hybrid DFT (HSE06) run on an O vacancy near the interface of amorphous ZrO2 on amorphous Al2O3, 2.0 Å into the amorphous ZrO2 from interface 1, at a site bonded to 3 Zr (remark: one site in one model; this method missed its lab check) finished: isotropic 91Zr hyperfine splitting constant of the atom bearing the most spin density, in the -1 charge state = -173.2 MHz